Simulation summary

rev-vdW-DF2 predicts that the reaction Al(dmap)(CH3)* → Al(dmap)* + CH3* on Al/Ni-terminated NiAl(110) precovered with 3.2 Al(CH3) per nm² (0.94 nm² cell, dmap: 1-dimethylamino-2-propoxide) has a Al-C distance in the transition state (breaking bond) of 2.79 Å, a magnitude of the transition state's imaginary frequency (rigid slab) of 61 cm-1, a net Bader charge on the adsorbate in the transition state of 0.09 e and a zero-point correction to the forward barrier of -0.04 eV.
rev-vdW-DF2 gives AlH(CH3)2* ⟶ AlH(CH3)* + CH3* on Al/Rh-terminated RhAl(110) with a CH2CHCH2 areal density of 3.0 per nm² (1.01 nm² cell) (remark: the saddle has no imaginary mode on a rigid slab) a Al-C distance in the transition state (breaking bond) of 3.19 Å, a net Bader charge on the adsorbate in the transition state of 0.23 e and a zero-point correction to the forward barrier of -0.02 eV.
rev-vdW-DF2 predicts that the reaction Al(N(CH3)2)2(MeCp)* → Al(N(CH3)2)2* + (MeCp)* on Al-terminated D023-ZrAl3(110) has a Al-C distance in the transition state (breaking bond) of 2.42 Å, a magnitude of the transition state's imaginary frequency (rigid slab) of 73 cm-1, a net Bader charge on the adsorbate in the transition state of -1.39 e and a zero-point correction to the forward barrier of -0.05 eV.
rev-vdW-DF2 predicts that Al(C2H5)2(Cp)(ads) → Al(C2H5)(Cp)(ads) + C2H5(ads) on RuAl(110) with Al/Ru termination has a Al-C distance in the transition state (breaking bond) of 2.49 Å, a magnitude of the transition state's imaginary frequency (rigid slab) of 90 cm-1, a net Bader charge on the adsorbate in the transition state of -0.25 e and a zero-point correction to the forward barrier of 0.01 eV.
rev-vdW-DF2 predicts that Al(CH3)3I* + Cu* → Al(CH3)2I* + Cu(CH3)* on η2-CuAl(001) (axes b < c < a) with mixed Al/Cu termination (remark: the barrier may be too low, as DFT didn't follow the whole path) has a Al-C distance in the transition state (breaking bond) of 3.06 Å, a C-Cu distance in the transition state (forming bond) of 2.89 Å, a magnitude of the transition state's imaginary frequency (rigid slab) of 75 cm-1, a net Bader charge on the adsorbate in the transition state of -1.03 e and a zero-point correction to the forward barrier of -0.03 eV.
rev-vdW-DF2 gives the reaction Al(iPr-amd)(C2H5)2* → Al(iPr-amd)(C2H5)* + C2H5* on Al/Cu-terminated θ-CuAl2(101) (iPr-amd: N,N'-diisopropylacetamidinate) a Al-C distance in the transition state (breaking bond) of 2.25 Å, a magnitude of the transition state's imaginary frequency (rigid slab) of 411 cm-1, a net Bader charge on the adsorbate in the transition state of -0.39 e and a zero-point correction to the forward barrier of -0.02 eV.